DFT results

With r2SCAN, we obtain for interstitial O near the interface of amorphous ZrO2 on amorphous SiO2 (0.6 Å into the amorphous ZrO2 from interface 1, bonded to 2 O at charge +2, bonded to 2 Si + 1 Zr at charge -2) (remark: one site in one model; shallow levels aren't counted; includes a wider rearrangement of the stack; the defect moves or rebonds away from this site; its depth differs with its charge) an energetically favored charge state with the Fermi level at the top of the valence band of amorphous ZrO2 of 1 e and a most stable charge state when E_F lies at the CBM of a-ZrO2 of -2 e.